1. In2Al3As3Sb2 (Imm2), P at the Sb position (next to 4 Al), 1 in every 10 substituted: r²SCAN lattice constant a 4.241 Å, lattice constant b 4.242 Å, lattice constant c 30.11 Å, mean distance from the doped site to its 4 nearest neighbours 2.424 Å, change in volume per atom -1.447 %